Ca2GeF8 (space group C2/m) | GW (G₀W₀@PBEsol) | calculated electronic band gap 9.81 eV
Tl3GaAlSb5 (space group Imm2), -1.6% biaxial strain in the (010) plane | OFR2 | calculated electronic band gap 0.00 eV
AgCd2GaS4 (space group Pmn21), -3% biaxial strain in the (001) plane | GGA-PBEsol | calculated electronic band gap 0.95 eV [experiment: unstrained AgCd2GaS4 (orthorhombic, Pmn21): optical gap 2.15 eV (300 K)]
Y₂SeO₆ (space group I4̄2m, tetragonal) | HSE12s | calculated electronic band gap 6.06 eV